Relaxed structures from a DFT study of an ordered monolayer of the carboxylic acid C13H23F3O2 (R-COOH → RCOO* + ½ H2, R = 12,12,12-trifluorododecyl) on bare TiN(100)

They can include metastable forms, forms that only their symmetry keeps from distorting, and reference structures, such as a clean host or a free molecule. Many lattices were held, and may come from another functional. Learned potentials proposed many of the starting structures, and made any amorphous part.

A slab (26 C, 6 F, 44 H, 20 N, 4 O and 20 Ti atoms), relaxed in rev-vdW-DF2 with the first 20 atoms held:
120
Lattice="5.7992 3.3138 0 -3.3138 5.7992 0 0 0 42" pbc="T T F"
N 0 0 1
Ti -0.414 2.071 1
N 1.657 2.485 1
Ti 3.728 2.9 1
N -0.828 4.142 1
Ti 1.243 4.556 1
N 3.314 4.971 1
Ti -1.243 6.213 1
N 0.828 6.628 1
Ti 2.9 7.042 1
Ti 0 0 3.112
N -0.414 2.071 3.112
Ti 1.657 2.485 3.112
N 3.728 2.9 3.112
Ti -0.828 4.142 3.112
N 1.243 4.557 3.112
Ti 3.314 4.971 3.112
N -1.243 6.213 3.112
Ti 0.828 6.628 3.112
N 2.9 7.042 3.112
Ti -0.421 2.047 5.227
Ti 3.726 2.898 5.243
N -0.829 4.143 5.239
Ti 1.269 4.548 5.227
Ti -1.235 6.239 5.228
Ti 2.875 7.051 5.227
N 1.653 2.487 5.264
N 3.316 4.974 5.26
N -3.311 5.798 5.259
N 0.827 6.625 5.262
Ti -0.828 4.145 7.215
N -0.44 2.088 7.308
N 1.228 4.533 7.307
N -1.219 6.2 7.316
N 2.915 7.067 7.317
Ti 0.003 0.009 7.376
Ti 1.655 2.467 7.389
N 3.726 2.897 7.381
Ti 3.3 4.977 7.379
Ti 0.844 6.629 7.384
O 0.195 0.293 9.408
O 1.337 2.253 9.445
O 3.031 5.186 9.421
O 1.069 6.328 9.43
C 0.643 1.332 10
C 1.994 5.663 10.003
H 4.395 3.494 11.376
H -0.199 4.766 11.364
C 0.278 1.516 11.458
H -0.281 2.471 11.507
C 1.868 5.384 11.483
H 2.349 4.408 11.661
H 1.21 1.687 12.029
C 0.44 5.384 12.025
H 2.481 6.137 12.018
H 0.021 6.404 11.986
C 5.243 3.701 12.052
H 2.527 8.571 12.078
H 3.003 2.741 13.361
H -1.626 4.076 13.358
C 0.397 4.831 13.45
H 4.164 4.982 13.423
H 0.883 3.836 13.464
C 4.734 4.032 13.454
C 3.85 2.938 14.048
C -1.007 4.7 14.034
H -0.209 0.903 14.134
H 1.009 5.474 14.113
H -1.493 5.694 14.062
H 1.109 7.791 14.1
H 1.578 1.986 15.362
H -0.513 3.097 15.396
C 3.309 3.281 15.435
C -1.01 4.086 15.432
H 2.729 4.223 15.379
H 2.779 6.607 15.364
C 2.434 2.184 16.037
C 3.396 7.238 16.035
H 4.157 3.485 16.118
H -0.393 4.712 16.107
H -0.303 7.039 16.083
H 2.895 8.225 16.072
H 0.199 1.2 17.399
C 1.911 2.526 17.43
H 1.318 3.46 17.38
H 3.912 5.635 17.389
H 1.398 5.837 17.398
C 3.415 6.623 17.432
C 1.062 1.422 18.059
H 2.768 2.745 18.098
H -1.757 3.937 18.098
H -1.659 6.288 18.113
C 2.03 6.464 18.058
H 1.534 7.452 18.111
H -0.048 2.713 19.39
H 2.567 4.85 19.391
C 0.559 1.79 19.453
H 4.66 3.761 19.491
H 0.063 5.074 19.492
C 2.087 5.845 19.454
C -0.263 0.689 20.121
H 1.425 2.032 20.097
C 0.719 5.704 20.121
H 2.737 6.465 20.097
H -2.973 5.568 20.197
H 0.239 6.693 20.195
H 1.256 4.061 21.445
H 4.403 5.309 21.442
F 3.245 2.89 21.482
F -1.411 4.308 21.497
C 5.063 4.433 21.512
C 0.846 5.079 21.513
H 0.117 1.397 22.152
C 4.294 3.372 22.244
C -0.457 4.968 22.25
H 1.525 5.668 22.15
F -1.003 6.183 22.566
F 1.741 8.081 22.568
F 3.746 3.833 23.405
F -0.338 4.271 23.416

A slab (26 C, 6 F, 44 H, 20 N, 4 O and 20 Ti atoms), relaxed in rev-vdW-DF2 with the first 20 atoms held:
120
Lattice="0 10.77 0 -4.1423 -0.8285 0 0 0 42" pbc="T T F"
Ti -2.071 -0.414 1
N 0 0 1
N -2.485 1.657 1
Ti -0.414 2.071 1
Ti -2.9 3.728 1
N -0.828 4.142 1
N -3.314 5.799 1
Ti -1.243 6.213 1
Ti -3.728 7.87 1
N -1.657 8.285 1
N -2.071 -0.414 3.112
Ti 0 0 3.112
Ti -2.485 1.657 3.112
N -0.414 2.071 3.112
N -2.9 3.728 3.112
Ti -0.828 4.142 3.112
Ti -3.314 5.799 3.112
N -1.243 6.214 3.112
N -3.728 7.87 3.112
Ti -1.657 8.285 3.112
N -2.481 1.658 5.238
Ti -0.409 2.072 5.235
Ti -2.898 3.746 5.222
Ti -1.252 6.215 5.232
Ti -3.736 7.866 5.233
Ti -2.063 10.341 5.224
N -0.826 4.145 5.255
N -3.321 5.802 5.258
N -1.663 8.28 5.258
N -4.138 9.941 5.257
Ti -2.473 1.66 7.23
N -2.054 -0.39 7.305
N -2.873 3.714 7.302
N -1.276 6.218 7.31
N -3.757 7.854 7.313
Ti -4.133 -0.825 7.374
N -0.402 2.074 7.366
Ti -0.82 4.144 7.366
Ti -3.333 5.791 7.37
Ti -1.679 8.285 7.369
O -0.568 4.383 9.413
O -3.515 5.487 9.406
O -1.965 8.493 9.398
O -3.807 9.817 9.43
C -4.055 4.491 9.992
C -2.84 9.199 9.999
H -2.1 3.132 11.283
C -3.868 4.376 11.484
C -2.689 9.365 11.498
H -2.186 -0.426 11.639
H -3.589 2.226 11.617
H -0.914 8.155 11.634
H -3.373 5.294 11.837
C -3.033 3.146 11.877
H -3.694 9.469 11.943
H -0.72 5.148 11.962
H -2.399 7.291 12.01
C -1.878 8.255 12.162
H -0.977 1.871 13.274
C -2.705 3.177 13.37
H -2.145 4.108 13.593
H -2.479 1.053 13.736
H -4.025 6.401 13.737
C -1.634 8.488 13.653
H -1.092 9.444 13.792
C -1.897 1.984 13.88
H -3.646 3.252 13.951
H -1.383 6.4 14.161
H -2.601 8.606 14.184
C -0.832 7.354 14.292
H -3.992 -0.07 15.347
C -1.525 2.136 15.357
H -0.918 3.055 15.483
H -2.937 5.407 15.768
C -0.511 7.553 15.772
H -1.382 0.034 15.857
C -0.763 0.948 15.945
H -2.447 2.304 15.948
H -4.076 7.66 15.898
H -0.303 5.452 16.253
H -1.449 7.692 16.345
C -3.859 5.558 16.364
C -0.378 1.161 17.41
H -3.886 1.238 17.494
H -2.876 9.691 17.454
H -1.739 4.467 17.827
C -3.482 5.753 17.831
H -2.902 6.691 17.937
H -1.291 1.38 17.998
H -0.284 9.84 17.968
C -3.79 9.915 18.039
H -3.234 3.65 18.298
C -2.669 4.597 18.416
H -0.26 6.724 18.433
C -3.412 -0.609 19.5
H -2.78 0.298 19.567
H -1.766 8.759 19.561
H -0.523 3.599 19.917
C -2.318 4.807 19.888
H -1.78 5.767 20.003
H -0.183 0.452 20.08
H -3.309 8.08 20.1
C -2.678 8.983 20.144
H -1.989 2.717 20.362
C -1.468 3.681 20.48
H -3.249 4.918 20.474
F -0.594 7.59 21.468
C -2.289 9.28 21.595
H -1.63 10.162 21.643
F -3.442 1.614 21.8
C -1.157 3.932 21.959
H -0.585 4.868 22.074
H -3.17 9.514 22.214
C -1.558 8.152 22.282
C -0.338 2.843 22.608
H -2.076 4.049 22.556
F -2.362 7.114 22.657
F -1.039 1.704 22.888
F -0.923 8.58 23.413
F -3.927 2.431 23.788

A slab (26 C, 6 F, 44 H, 20 N, 4 O and 20 Ti atoms), relaxed in rev-vdW-DF2 with the first 20 atoms held:
120
Lattice="5.7992 3.3138 0 -3.3138 5.7992 0 0 0 42" pbc="T T F"
N 0 0 1
Ti -0.414 2.071 1
N 1.657 2.485 1
Ti 3.728 2.9 1
N -0.828 4.142 1
Ti 1.243 4.556 1
N 3.314 4.971 1
Ti -1.243 6.213 1
N 0.828 6.628 1
Ti 2.9 7.042 1
Ti 0 0 3.112
N -0.414 2.071 3.112
Ti 1.657 2.485 3.112
N 3.728 2.9 3.112
Ti -0.828 4.142 3.112
N 1.243 4.557 3.112
Ti 3.314 4.971 3.112
N -1.243 6.213 3.112
Ti 0.828 6.628 3.112
N 2.9 7.042 3.112
Ti -0.441 2.08 5.23
N 1.656 2.485 5.238
Ti 3.753 2.893 5.224
Ti 1.25 4.581 5.23
Ti -1.249 6.187 5.225
Ti 2.901 7.039 5.244
N 0.001 0.003 5.256
N -0.825 4.141 5.265
N 3.313 4.968 5.266
N 0.826 6.628 5.257
Ti 1.655 2.486 7.214
N -0.4 2.096 7.323
N 3.713 2.876 7.301
N 1.265 4.541 7.321
N -1.268 6.229 7.303
Ti 5.786 3.314 7.371
Ti -0.826 4.158 7.39
Ti 3.332 4.966 7.392
Ti 0.83 6.611 7.372
N 2.9 7.038 7.38
O 5.535 3.51 9.396
O 0.542 6.412 9.398
O -0.633 4.469 9.453
O 3.574 4.656 9.457
C 4.538 4.028 10.011
C -0.104 5.489 10.007
H 0.547 1.836 11.507
C 4.574 3.899 11.515
C -0.234 5.677 11.504
H 1.8 6.394 11.553
H -0.774 6.631 11.649
H 5.014 2.915 11.746
H 3.553 3.942 11.923
H -0.851 4.87 11.929
C -0.352 1.691 12.136
H -0.904 2.647 12.108
H 1.597 4.766 12.21
C 1.139 5.771 12.183
H 0.648 0.408 13.554
C 0.077 1.358 13.564
H 1.799 2.664 13.559
C 1.074 6.35 13.595
H 3.098 7.104 13.577
H 0.587 7.345 13.557
C 0.927 2.45 14.209
H 4.982 4.483 14.189
H 0.429 5.719 14.238
C 2.453 6.489 14.237
H 0.344 3.39 14.257
H 2.934 5.494 14.29
H 2.009 1.149 15.557
C 1.423 2.087 15.608
H 3.142 3.397 15.6
H -1.353 4.549 15.616
C 2.419 7.11 15.632
H 1.943 8.109 15.579
H 0.553 1.869 16.261
H -1.52 2.932 16.317
C 2.274 3.18 16.252
C -1.999 3.929 16.27
H 1.687 4.118 16.303
H 1.771 6.497 16.29
H -2.51 5.54 17.619
H 0.052 7.684 17.597
C 2.771 2.818 17.65
H 4.481 4.145 17.659
C -2.035 4.541 17.669
H -0.002 5.285 17.677
H 1.903 2.59 18.3
C 3.612 3.913 18.306
C -0.66 4.669 18.322
H 3.111 7.238 18.319
H -0.186 3.67 18.379
H 3.017 4.846 18.367
H 1.39 8.402 19.632
C 4.101 3.528 19.701
C -0.726 5.283 19.719
H -1.189 6.286 19.655
H 0.009 1.546 19.761
H 1.309 6.018 19.782
H 3.23 3.285 20.336
C 4.926 4.619 20.383
H -1.396 4.672 20.352
C 0.636 5.398 20.403
H 1.098 4.4 20.48
H 4.327 5.542 20.461
H -3.069 5.784 21.704
H 0.107 7.043 21.728
C -0.412 0.864 21.774
F 1.42 2.392 21.773
C 0.508 6.021 21.796
F 2.768 6.783 21.786
H 4.529 3.9 22.407
H -0.178 5.437 22.43
C 0.357 1.917 22.52
C 1.812 6.119 22.534
F -0.398 3.013 22.837
F 2.352 4.898 22.837
F 0.886 1.447 23.686
F 1.698 6.805 23.706

A slab (13 C, 3 F, 22 H, 12 N, 2 O and 12 Ti atoms), relaxed in rev-vdW-DF2 with the first 12 atoms held:
64
Lattice="-3.3138 5.7992 0 -4.1423 -0.8285 0 0 0 42" pbc="T T F"
Ti -2.071 -0.414 1
N 0 0 1
Ti -4.557 1.243 1
N -2.485 1.657 1
N -4.971 3.314 1
Ti -2.9 3.728 1
N -2.071 -0.414 3.112
Ti 0 0 3.112
N -4.557 1.243 3.112
Ti -2.485 1.657 3.112
Ti -4.971 3.314 3.112
N -2.9 3.728 3.112
Ti -4.556 1.242 5.248
N -2.485 1.656 5.248
Ti -2.907 3.745 5.231
Ti -5.377 5.366 5.23
N -4.14 -0.823 5.258
N -4.973 3.307 5.261
Ti -2.487 1.658 7.243
N -2.053 -0.395 7.315
N -2.917 3.706 7.319
N -4.558 1.243 7.385
Ti -4.982 3.31 7.38
Ti -7.448 4.966 7.373
O -5.262 3.525 9.434
O -7.111 4.843 9.416
C -6.121 4.282 10.002
H -1.491 0.612 11.028
H -3.228 0.88 11.264
C -5.929 4.61 11.463
C -2.358 0.316 11.648
H -5.085 4.019 11.851
H -6.84 4.319 12.017
H -5.13 1.657 12.686
H -2.713 2.748 12.96
C -2.1 0.68 13.108
C -1.839 2.17 13.32
H -1.232 0.102 13.487
H -2.963 0.366 13.728
H -4.561 3.494 14.383
H -6.282 3.778 14.669
C -1.553 2.524 14.779
C -5.416 3.179 15.013
H -4.829 1.103 15.135
H -2.41 2.21 15.408
H -3.947 5.292 16.101
H -2.349 -0.196 16.389
C -5.115 3.507 16.475
C -4.808 4.983 16.726
H -4.257 2.896 16.817
H -5.972 3.199 17.106
H -4.129 0.419 17.871
H -1.698 1.591 18.149
C -4.503 5.279 18.194
C -0.864 0.947 18.47
H -3.655 4.652 18.523
H -5.361 4.961 18.816
F -3.536 2.341 19.39
C -4.705 0.342 19.955
H -3.836 -0.266 20.259
C -4.379 1.771 20.313
F -5.466 2.595 20.382
H -1.406 0.861 20.593
F -3.75 1.858 21.529

A slab (13 C, 3 F, 22 H, 12 N, 2 O and 12 Ti atoms), relaxed in rev-vdW-DF2 with the first 12 atoms held:
64
Lattice="-3.3138 5.7992 0 -4.1423 -0.8285 0 0 0 42" pbc="T T F"
Ti -2.071 -0.414 1
N 0 0 1
Ti -4.557 1.243 1
N -2.485 1.657 1
N -4.971 3.314 1
Ti -2.9 3.728 1
N -2.071 -0.414 3.112
Ti 0 0 3.112
N -4.557 1.243 3.112
Ti -2.485 1.657 3.112
Ti -4.971 3.314 3.112
N -2.9 3.728 3.112
Ti -2.08 -0.395 5.23
Ti -4.549 1.224 5.231
N -4.973 3.313 5.246
Ti -2.901 3.727 5.246
N -2.483 1.663 5.261
N -3.317 5.793 5.261
Ti -4.974 3.315 7.241
N -4.539 1.262 7.315
N -5.405 5.364 7.318
Ti -2.478 1.653 7.379
N -2.903 3.728 7.382
Ti -3.326 5.793 7.377
O -0.29 0.218 9.419
O -2.12 1.559 9.436
C -1.096 1.026 9.991
H -4.449 1.649 11.248
C -4.908 0.65 11.398
H -3.117 -0.532 11.491
H -1.707 1.653 11.946
H -4.178 4.502 11.95
C -3.942 -0.248 12.165
C -3.747 5.122 12.76
H -6.096 3.095 12.895
H -3.493 0.339 12.987
H -4.592 5.413 13.411
H -3.918 2.471 13.601
C -2.75 4.292 13.569
C -3.378 3.118 14.317
H -6.384 4.123 14.3
H -1.608 1.874 14.401
H -4.149 3.501 15.013
C -2.367 2.277 15.098
H -3.556 0.472 15.191
H -1.809 2.932 15.795
C -2.996 1.127 15.884
H -1.208 -0.09 15.968
H -3.748 1.531 16.587
C -1.982 0.291 16.663
H -6.397 4.226 16.698
H -1.449 0.941 17.382
C -5.924 4.92 17.419
H -4.129 3.729 17.651
H -3.423 -0.499 18.06
C -4.926 4.153 18.287
H -1.954 3.145 18.401
H -4.442 4.856 18.987
C -5.609 3.037 19.077
F -3.688 1.623 19.227
H -6.389 3.449 19.736
C -4.682 2.243 19.958
F -5.32 1.25 20.64
F -4.055 3.024 20.892

A slab (13 C, 3 F, 22 H, 12 N, 2 O and 12 Ti atoms), relaxed in rev-vdW-DF2 with the first 12 atoms held:
64
Lattice="-3.3138 5.7992 0 -4.1423 -0.8285 0 0 0 42" pbc="T T F"
Ti -2.071 -0.414 1
N 0 0 1
Ti -4.557 1.243 1
N -2.485 1.657 1
N -4.971 3.314 1
Ti -2.9 3.728 1
N -2.071 -0.414 3.112
Ti 0 0 3.112
N -4.557 1.243 3.112
Ti -2.485 1.657 3.112
Ti -4.971 3.314 3.112
N -2.9 3.728 3.112
N -0.001 0 5.247
Ti -4.556 1.265 5.23
Ti -2.9 3.707 5.23
Ti -5.385 5.382 5.247
N -2.482 1.652 5.256
N -4.975 3.318 5.264
Ti -3.314 5.796 7.242
N -4.532 1.23 7.312
N -2.923 3.742 7.32
Ti -2.48 1.663 7.37
Ti -4.984 3.314 7.388
N -5.386 5.382 7.386
O -2.2 1.896 9.41
O -5.129 2.982 9.443
C -5.595 1.926 9.992
H -0.282 0.489 11.036
C -5.212 1.635 11.43
H -1.989 0.509 11.473
H -4.246 2.129 11.627
C -1.013 0.962 11.721
H -1.813 2.954 12.089
H -3.347 4.41 12.699
C -0.641 0.629 13.164
H -5.029 4.555 13.21
H -3.772 0.187 13.397
C -4.007 4.923 13.427
H -1.331 1.147 13.861
H -3.037 2.493 14.356
C -3.616 4.518 14.847
H -4.722 2.657 14.856
C -3.696 3.01 15.081
H -6.731 4.044 15.067
H -4.273 5.036 15.574
H -2.757 0.554 16.029
H -4.437 0.747 16.538
C -3.312 2.596 16.5
C -3.406 1.091 16.749
H -2.282 2.941 16.719
H -3.963 3.121 17.226
H -5.8 4.435 17.863
C -3.021 0.718 18.178
H -3.36 5.515 18.268
H -1.977 1.031 18.368
C -6.478 5.03 18.5
H -3.636 1.303 18.883
F -5.519 2.504 19.518
C -6.159 4.773 19.975
H -5.15 5.136 20.217
C -6.217 3.321 20.372
F -3.355 3.664 20.364
H -3.549 -0.485 20.631
F -5.734 3.1 21.629

A slab (26 C, 6 F, 44 H, 28 N, 4 O and 28 Ti atoms), relaxed in rev-vdW-DF2 with the first 28 atoms held:
136
Lattice="-5.7992 7.4561 0 -5.7992 -3.3138 0 0 0 42" pbc="T T F"
Ti -6.214 -1.243 1
N -4.142 -0.829 1
Ti -2.071 -0.414 1
N 0 0 1
N -6.628 0.828 1
Ti -4.557 1.243 1
N -2.485 1.657 1
N -9.113 2.485 1
Ti -7.042 2.9 1
N -4.971 3.314 1
Ti -2.9 3.728 1
Ti -9.527 4.556 1
N -7.456 4.971 1
Ti -5.385 5.385 1
N -6.214 -1.243 3.112
Ti -4.142 -0.829 3.112
N -2.071 -0.414 3.112
Ti 0 0 3.112
Ti -6.628 0.828 3.112
N -4.557 1.243 3.112
Ti -2.485 1.657 3.112
Ti -9.113 2.485 3.112
N -7.042 2.9 3.112
Ti -4.971 3.314 3.112
N -2.9 3.728 3.112
N -9.527 4.557 3.112
Ti -7.456 4.971 3.112
N -5.385 5.385 3.112
Ti -6.187 -1.234 5.232
Ti -2.098 -0.437 5.218
N -6.631 0.834 5.248
Ti -4.555 1.248 5.229
N -2.478 1.66 5.24
Ti -7.038 2.916 5.24
Ti -2.917 3.744 5.218
Ti -9.511 4.55 5.223
Ti -5.388 5.367 5.227
N -5.802 7.451 5.24
N -4.144 -0.83 5.262
N -9.114 2.487 5.261
N -4.972 3.311 5.265
N -7.455 4.971 5.257
Ti -0.006 0.005 7.223
Ti -6.61 0.833 7.242
Ti -2.483 1.661 7.223
N -2.058 -0.386 7.307
N -8.67 0.402 7.304
N -9.552 4.536 7.317
N -5.411 5.399 7.315
N -6.216 -1.244 7.398
Ti -4.137 -0.836 7.384
N -4.546 1.243 7.368
Ti -9.125 2.477 7.374
N -7.04 2.892 7.379
Ti -4.974 3.329 7.388
Ti -7.473 4.961 7.373
O -9.273 2.163 9.418
O -4.628 3.525 9.446
O -7.721 5.202 9.39
O -3.789 -0.966 9.463
C -2.774 -1.523 10.003
C -3.849 4.387 9.975
H -7.02 0.81 10.56
H -6.236 6.477 10.831
H -7.532 2.313 11.322
C -3.251 4.077 11.332
C -7.586 1.214 11.424
C -2.48 -1.301 11.469
H -3.354 2.994 11.509
H -1.183 0.456 11.563
C -6.894 6.812 11.652
H -3.285 -0.714 11.936
H -8.261 5.158 11.94
H -4.901 1.076 11.971
H -3.853 4.583 12.11
H -10.041 3.522 12.238
H -6.863 -0.349 12.736
C -6.907 0.758 12.713
C -5.496 1.324 12.873
H -5.551 2.43 12.901
H -6.149 5.329 13.016
C -6.231 6.433 12.975
C -10.64 3.728 13.148
H -4.918 -2.625 13.212
H -2.766 1.234 13.454
H -7.522 1.054 13.586
H -7.898 3.529 13.648
H -6.875 6.72 13.829
H -4.685 -0.288 14.07
C -4.782 0.815 14.125
C -3.4 1.43 14.341
H -9.853 2.084 14.313
H -3.493 2.533 14.405
C -9.907 3.19 14.377
C -8.497 3.75 14.554
H -8.545 4.855 14.624
H -6.475 -1.98 14.939
H -5.412 1.015 15.014
H -5.75 3.573 15.124
H -10.504 3.404 15.284
H -2.605 -0.196 15.529
C -2.697 0.907 15.593
H -7.703 2.095 15.702
C -1.315 1.518 15.824
C -7.781 3.197 15.784
H -7.208 -0.696 15.907
C -6.389 3.792 16.001
H -6.471 4.894 16.053
H -4.364 -1.941 16.542
H -3.334 1.099 16.479
H -8.396 3.389 16.684
H -3.664 3.725 16.74
H -0.519 -0.125 16.989
C -6.431 -2.341 17.077
H -5.593 2.177 17.204
C -5.722 3.274 17.273
C -5.069 -1.707 17.359
H -5.172 -0.609 17.387
C -4.372 3.927 17.564
H -4.496 5.024 17.612
H -1.292 1.135 17.948
H -6.399 3.445 18.13
F -8.011 5.66 18.125
F -7.311 0.536 18.295
C -4.502 -2.198 18.694
H -10.136 4.167 18.683
H -3.616 2.33 18.85
C -3.789 3.419 18.885
C -3.191 -1.561 19.062
F -3.291 -0.193 19.177
C -8.279 0.748 19.249
F -8.385 2.111 19.394
H -5.205 -1.979 19.516
H -4.484 3.613 19.718
F -8.504 5.44 20.254
F -7.77 0.269 20.424

A slab (26 C, 6 F, 44 H, 28 N, 4 O and 28 Ti atoms), relaxed in rev-vdW-DF2 with the first 28 atoms held:
136
Lattice="-5.7992 7.4561 0 -5.7992 -3.3138 0 0 0 42" pbc="T T F"
Ti -6.214 -1.243 1
N -4.142 -0.829 1
Ti -2.071 -0.414 1
N 0 0 1
N -6.628 0.828 1
Ti -4.557 1.243 1
N -2.485 1.657 1
N -9.113 2.485 1
Ti -7.042 2.9 1
N -4.971 3.314 1
Ti -2.9 3.728 1
Ti -9.527 4.556 1
N -7.456 4.971 1
Ti -5.385 5.385 1
N -6.214 -1.243 3.112
Ti -4.142 -0.829 3.112
N -2.071 -0.414 3.112
Ti 0 0 3.112
Ti -6.628 0.828 3.112
N -4.557 1.243 3.112
Ti -2.485 1.657 3.112
Ti -9.113 2.485 3.112
N -7.042 2.9 3.112
Ti -4.971 3.314 3.112
N -2.9 3.728 3.112
N -9.527 4.557 3.112
Ti -7.456 4.971 3.112
N -5.385 5.385 3.112
Ti -6.193 -1.234 5.231
Ti -2.072 -0.41 5.233
Ti -4.572 1.233 5.23
N -9.109 2.489 5.241
Ti -7.019 2.89 5.217
Ti -2.907 3.722 5.234
Ti -9.548 4.568 5.223
N -7.46 4.97 5.241
Ti -5.385 5.388 5.223
N -4.138 -0.825 5.266
N -0.005 0.001 5.259
N -6.633 0.826 5.259
N -2.485 1.657 5.25
N -4.966 3.312 5.261
Ti -2.489 1.654 7.242
Ti -9.119 2.476 7.229
Ti -7.45 4.982 7.228
N -6.234 -1.228 7.315
N -4.537 1.231 7.324
N -7.067 2.919 7.294
N -9.5 4.539 7.32
Ti -4.139 -0.843 7.393
N -2.072 -0.416 7.377
Ti -6.62 0.837 7.37
Ti -4.968 3.311 7.376
N -2.905 3.725 7.375
Ti -11.585 4.142 7.375
N -5.383 5.389 7.372
O -5.669 -2.987 9.417
O -6.565 1.235 9.422
O -5.294 3.113 9.43
O -4.43 -1.091 9.457
C -6.183 2.343 9.934
C -5.265 -1.908 9.976
H -8.879 2.772 10.31
H -2.107 1.642 10.569
H -8.437 1.296 11.171
C -8.365 2.397 11.219
C -6.893 2.817 11.184
H -6.784 3.913 11.235
C -5.878 -1.565 11.32
H -1.55 0.158 11.342
H -5.811 -0.474 11.444
C -1.527 1.258 11.432
H -5.302 5.997 11.686
H -4.202 1.281 11.979
H -5.256 -2.019 12.116
H -6.363 2.414 12.067
H -9.103 4.031 12.434
C -9.091 2.923 12.454
H -4.685 4.596 12.571
C -4.717 5.703 12.58
C -2.216 1.696 12.723
H -2.302 2.8 12.742
H -3.505 -0.027 12.938
C -3.604 1.075 12.889
H -7.435 5.803 13.146
H -8.516 2.647 13.361
H -6.322 0.953 13.47
H -1.587 1.426 13.595
H -11.294 3.971 13.841
C -5.423 6.179 13.849
H -4.518 2.67 14.033
C -6.816 5.584 14.038
C -4.35 1.578 14.127
H -6.738 4.48 14.088
C -5.689 0.882 14.375
H -5.518 -0.202 14.527
H -3.736 -1.851 14.66
H -4.798 5.929 14.73
H -8.468 1.01 14.905
H -3.706 1.451 15.019
H -1.849 -0.258 15.214
C -7.522 6.101 15.291
H -6.572 2.546 15.443
C -8.884 5.455 15.543
C -6.453 1.451 15.57
H -8.757 4.359 15.645
H -7.722 -0.284 15.846
C -7.827 0.816 15.787
H -5.807 -1.973 16.245
H -6.876 5.931 16.173
H -5.843 1.326 16.486
H -4.797 4.321 16.497
H -3.917 -0.356 16.669
C -3.771 -1.446 16.789
H -8.605 2.428 17.007
C -5.116 -2.101 17.098
C -8.518 1.326 17.052
H -10.78 4.266 17.23
H -4.025 2.928 17.276
C -4.097 4.028 17.301
H -3.098 -1.567 17.658
F -2.185 1.289 17.722
H -7.871 1.118 17.924
F -6.947 4.119 18.086
H -5.916 -0.417 18.231
C -5.74 -1.498 18.36
C -1.258 1.197 18.734
C -4.65 4.469 18.659
H -4.799 5.561 18.698
F -1.146 -0.138 19.032
C -5.967 3.834 19.009
F -5.886 2.464 19.074
H -5.068 -1.618 19.226
H -3.946 4.201 19.465
F -1.823 1.797 19.827
F -6.443 4.253 20.22

A slab (26 C, 6 F, 44 H, 28 N, 4 O and 28 Ti atoms), relaxed in rev-vdW-DF2 with the first 28 atoms held:
136
Lattice="-5.7992 7.4561 0 -5.7992 -3.3138 0 0 0 42" pbc="T T F"
Ti -6.214 -1.243 1
N -4.142 -0.829 1
Ti -2.071 -0.414 1
N 0 0 1
N -6.628 0.828 1
Ti -4.557 1.243 1
N -2.485 1.657 1
N -9.113 2.485 1
Ti -7.042 2.9 1
N -4.971 3.314 1
Ti -2.9 3.728 1
Ti -9.527 4.556 1
N -7.456 4.971 1
Ti -5.385 5.385 1
N -6.214 -1.243 3.112
Ti -4.142 -0.829 3.112
N -2.071 -0.414 3.112
Ti 0 0 3.112
Ti -6.628 0.828 3.112
N -4.557 1.243 3.112
Ti -2.485 1.657 3.112
Ti -9.113 2.485 3.112
N -7.042 2.9 3.112
Ti -4.971 3.314 3.112
N -2.9 3.728 3.112
N -9.527 4.557 3.112
Ti -7.456 4.971 3.112
N -5.385 5.385 3.112
Ti -6.235 -1.267 5.236
N -4.146 -0.828 5.246
Ti -2.053 -0.411 5.231
N -6.628 0.828 5.242
Ti -4.537 1.255 5.217
N -9.11 2.486 5.245
Ti -7.02 2.922 5.227
Ti -2.918 3.715 5.218
Ti -9.529 4.557 5.229
Ti -5.402 5.385 5.23
N -2.485 1.655 5.259
N -4.97 3.316 5.257
N -11.593 4.14 5.269
N -7.462 4.974 5.256
Ti -4.152 -0.841 7.231
Ti -6.629 0.829 7.225
Ti -9.104 2.498 7.23
N -2.097 -0.399 7.313
N -8.681 0.439 7.32
N -4.577 1.219 7.308
N -5.355 5.371 7.311
N -6.216 -1.235 7.399
Ti -0.01 -0.002 7.399
Ti -2.494 1.668 7.378
N -7.041 2.891 7.376
Ti -4.959 3.31 7.372
N -9.527 4.556 7.37
Ti -7.449 4.971 7.37
O -2.85 1.78 9.432
O -4.718 3.075 9.441
O -7.261 5.269 9.374
O -5.926 7.094 9.474
C -3.865 2.305 10.006
C -6.542 6.112 10.01
H -5.15 0.117 10.705
H -6.243 1.404 11.253
H -7.882 4.346 11.293
C -4.132 1.901 11.435
C -5.294 0.888 11.489
C -6.383 5.853 11.499
H -5.448 5.263 11.585
H -3.22 1.444 11.845
H -4.388 2.791 12.037
H -6.198 6.808 12.019
H -6.595 -1.432 12.114
C -7.556 5.054 12.073
H -8.418 5.728 12.241
C -5.375 0.195 12.849
H -8.629 2.69 12.755
C -6.564 -0.754 12.99
H -4.438 -0.371 13.014
H -7.505 -0.17 12.961
H -6.352 3.648 13.193
C -7.27 4.252 13.341
H -2.034 0.153 13.627
C -8.441 3.318 13.65
H -5.412 0.957 13.653
H -9.363 3.918 13.787
H -3.783 4.174 14.143
H -7.065 4.914 14.204
H -5.589 -2.198 14.27
C -6.508 -1.579 14.278
C -1.922 0.831 14.495
H -2.841 1.448 14.519
H -7.322 1.815 14.734
C -8.25 2.406 14.858
H -6.401 -0.897 15.146
C -9.434 1.463 15.062
H -3.219 -1.545 15.152
H -4.561 5.374 15.181
H -4.834 2.269 15.642
H -6.726 6.817 15.733
C -1.832 0 15.775
H -8.1 3.017 15.771
C -3.057 -0.882 16.024
H -3.962 -0.246 16.09
H -2.583 3.217 16.138
C -3.483 3.849 16.263
C -4.705 2.963 16.496
H -5.612 3.597 16.513
H -1.683 0.672 16.643
H -10.111 4.165 16.699
H -9.102 1.141 17.171
H -7.817 5.1 17.213
H -6.066 0.637 17.282
C -8.726 5.727 17.29
C -9.934 4.83 17.564
H -5.047 -2.015 17.678
H -3.742 1.502 17.772
C -4.62 2.174 17.799
C -5.876 1.36 18.096
H -6.753 2.032 18.127
H -2.752 -1.066 18.159
F -5.425 5.563 18.154
H -4.438 2.876 18.633
H -8.84 3.322 18.702
F -7.327 -1.071 18.834
C -9.716 3.983 18.822
C -5.084 6.415 19.179
H -4.914 -0.099 19.401
C -5.751 0.619 19.428
F -6.212 7.129 19.476
H -9.52 4.623 19.699
C -6.987 -0.153 19.797
F -8.082 0.659 19.959
H -5.55 1.325 20.251
F -4.82 5.627 20.265
F -6.837 -0.847 20.965
